Q: What does GGA-PBEsol give for Na₂HgSnSe₃S (space group No. 1)?
A: The me* is 0.21 m_e.

Task: estimate the HSE result for the yttrium indium aluminum nitride Y₄InAl₂N₇ (space group No. 160).
Answer: calculated smallest direct gap 2.468 eV

Task: estimate the vdW-DF-cx result for AuCu2PSe4 (space group I-42m) (remark: doubtful: the gap is so narrow that the bands may be crossed or inverted).
Answer: calculated smallest direct gap 0.179 eV

Q: What does GGA-PBEsol give for the titanium gallium silicide TiGaSi (space group No. 63) (uniaxial strain ε = +0.8% along [010])?
A: The frequency of the lowest Γ-point optical mode (negative values denote imaginary frequencies) is 106.9 1/cm.

Task: estimate the HSE result for the titanium magnesium carbide Ti₃MgC (space group No. 221) (lattice fixed to that of Ti₃AlC).
Answer: calculated bandgap energy 0.00 eV

Task: estimate the HSE result for BaAu5Zn (space group I-4m2).
Answer: atomic volume 20.8 Å^3/atom

Task: estimate the r²SCAN result for AlB₂P₂As (space group No. 44) ((100) in-plane biaxial strain of +1%).
Answer: strain energy per atom 2.823 meV/atom and half-trace of the in-plane stress tensor (compression negative) 3.061 GPa

Q: What does HSE give for the Mn-Co-In compound MnCo₂In₃ (space group No. 65) (remark: doubtful: the cell isn't fully relaxed)?
A: The formation energy per atom is -0.08 eV/atom.

Task: estimate the HISS result for SrMgS₂O₈ (space group No. 148) ((0001) in-plane biaxial strain of +1.5%) (remark: without LO-TO splitting).
Answer: top zone-centre optical mode 1245 1/cm

Q: What does GGA-PBEsol give for Rh2InSn3 (space group Fmm2)?
A: The density ρ is 9.701 g/cc, the mean nearest-neighbour distance is 2.780 Å, the unit cell dimension a is 5.624 Å, the length of lattice vector b is 9.152 Å, the c-axis lattice parameter is 9.002 Å and the mean Sn–neighbor distance (15 nearest neighbors) is 3.210 Å.

Task: estimate the PET-OMat-S (machine-learned potential) result for TiPt2Ag (space group I4/mmm).
Answer: atomic volume 15.7 Å^3/atom

Task: estimate the LDA result for the Sr-Pd-Ag compound SrPdAg (space group No. 187).
Answer: atomic volume 22.8 Å^3/atom

Q: What does r²SCAN give for the Y-Ru-Ni compound Y₃Ru₂Ni (space group No. 123)?
A: The atomic volume is 19.4 Å^3/atom.

Q: What does r²SCAN give for the Ca-La-Ru-Cu compound CaLaRuCu (space group No. 38) (remark: without LO-TO splitting)?
A: The top zone-centre optical mode is 196 1/cm.

Q: What does HSE give for the yttrium molybdenum silicide YMoSi (space group No. 129)?
A: The elastic stiffness coefficient c44 is 84.49 GPa and the maximum spin magnetic moment on a single atom is 0.196 μ_B.

Q: What does r²SCAN give for LiHfIrSn (space group F-43m)?
A: The mean κ_lat (T = 300 K) is 16.23 W/m·K and the isotopically pure lattice thermal conductivity κ_pure at 300 K, averaged over x, y and z is 17.01 W/m·K.

Q: What does r²SCAN+D3(BJ)-ATM give for SrCaMo2O8 (space group I-4)?
A: The maximum zone-centre phonon frequency ω_max of the modelled cell is 904.6 1/cm and the excess enthalpy over a mechanical mixture of I41/a CaMoO₄ and I41/a SrMoO₄ is 8.204 meV/atom.

Q: What does r²SCAN give for Ba4Cu2AsP (space group P2/m) (on the lattice of Ba4Au2AsP)?
A: The mean nearest-neighbour distance is 3.276 Å and the average Cu-site bond length (6 nearest neighbors) is 3.473 Å.

Task: estimate the GGA-PBEsol result for MgSn5 (space group P-62m).
Answer: unit cell dimension a 5.690 Å, c-axis lattice parameter 5.418 Å, density ρ 6.754 g/cc and mean nearest-neighbour distance 3.248 Å

Q: What does r²SCAN give for W2MoSi (space group Ama2)?
A: The ρ(300 K) is 14.0 μΩ cm.

Task: estimate the HSE result for the titanium niobium oxide TiNbO₄ (space group No. 65).
Answer: electronic DOS in a window of about ±0.4 eV centered on the Fermi energy 0.311 states/eV per atom

Task: estimate the r²SCAN result for Sr2ZnSeO6 (space group Fm-3m).
Answer: atomic volume 11.6 Å^3/atom

Q: What does r²SCAN give for the barium rhodium silicide BaRh₂Si (space group No. 166) (remark: doubtful: two programs disagree under PBEsol)?
A: The c-axis lattice parameter is 17.43 Å.

Task: estimate the r²SCAN result for the Zr-Fe-In compound Zr₂FeIn (space group No. 123) (remark: doubtful: it relaxed to a cell whose proportions differ from the given one's by over 8%).
Answer: total magnetic moment per atom 0.23 μB/atom